First-principles data

| compound | symmetry | case | method | remark | isotropic hyperfine parameter a for ²⁷Al [MHz] | ²⁷Al dipolar hyperfine coupling b (A∥ = a_iso + 2b) [MHz] |
|---|---|---|---|---|---|---|
| theta-Al2O3 | C2/m | Mg on Al's site, charge +1, spin 1, on the Al site with 6 O at a mean 1.93 Å, about Cs symmetry, nucleus: Al with 4 O at 1.73 to 1.83 Å, 1.83 Å from the atom with the most spin, mean of 2 alike | HSE06 hybrid DFT | the isotropic part lacks core polarization | -11.2 | 0.63 |
| w-AlN | - | pair made of a Zr-on-Al substitution and an interstitial H atom (Zr_Al–Hᵢ), charge -1, spin 1/2, about Cs symmetry, nucleus: Al with 4 N at 1.83 to 1.91 Å, 5.31 Å from the atom with the most spin | PBEsol on HSE06 geometries | the isotropic part lacks core polarization | 28.7 | 0.94 |